| formula | symmetry | system | method | result |
|---|---|---|---|---|
| Ag2Au2SnPbO4 | C2, No. 5 | - | LAK | computed bandgap 1.14 eV |
| Ta3Fe3Ni3AlGa2 | Imm2, No. 44 | - | DFT-PBEsol | formation energy -0.33 eV per atom |
| ZrS (zirconium monosulfide) | Cmcm, No. 63 | - | OFR2 | electronic density of states near the Fermi level (within about 0.4 eV) 0.393 states/eV per atom |
| In2Ga2PAs3 | R3m, No. 160 | (10-10)-plane biaxial strain: +1% | DFT-HSE06 | computed Eg (direct) 0.434 eV |